Simulation summary

When InNbO3 [I41md] is calculated with r²SCAN, the volume is 15.0 Å³/atom.

We ran r2SCAN+rVV10 on AuLiTe [P6₃mc, No. 186] and found that its volume is 21.9 Å³/atom.